Compound & Space group & Case & Method & Result \\
\hline
Ca2PdBe3 & R-3m & - & r2SCAN & enthalpy of formation -0.02 eV per atom \\
orthorhombic ZrVB₄ & #65 & - & r2SCAN & average volume per atom 9.2 Å3/atom \\
orthorhombic CsRbSe & #62 & - & r²SCAN+rVV10 & compression modulus 17 GPa \\
orthorhombic PuW₂O₇ & #36 & - & r2SCAN & mass per unit volume 9.55 g/cc; energy above the lowest-energy combination of other phases 94 meV atom⁻¹; cohesive energy 6.46 eV per atom; density of states at the Fermi level 0.14 per eV per atom \\
Ce3O3Br2 & P4/nmm & - & r²SCAN+rVV10 & average volume per atom 20.6 Å3/atom \\
monoclinic Na₂CuAuO₄ & #13 & - & r²SCAN+rVV10 & average volume per atom 12.2 Å3/atom \\
monoclinic TmNi₂B₂ & #15 & no spin & PBE & shear modulus G 68 GPa; elastic modulus 180 GPa \\
Ta2BTe2 & P-3m1 & - & r²SCAN+rVV10 & net spin moment 0.00 μB per atom \\
orthorhombic V₂MnSi₆ & #21 & - & r2SCAN & net spin moment 0.11 μB per atom \\
orthorhombic Sc₂CuAl₃ & #63 & - & r2SCAN & mass per unit volume 3.81 g/cc; energy above the lowest-energy combination of other phases -2 meV atom⁻¹; cohesive energy 4.30 eV per atom; density of states at the Fermi level 0.64 per eV per atom \\
tetragonal MnPt₂Cu & #123 & - & r2SCAN & average volume per atom 14.1 Å3/atom \\
CuNbS2 & R3m & - & PBEsol & average volume per atom 16.2 Å3/atom \\